First-principles data

formula & space group & functional & result \\
\hline
MgGa2P2 & P63/mmc & PET-OMAD-S (machine-learned potential) & lowest zone-center optical phonon frequency (negative if imaginary) 54.33 cm⁻¹ \\
W$_{2}$VN$_{3}$ & No. 174 & PET-OMat-S (machine-learned potential) & bulk modulus B 302 GPa \\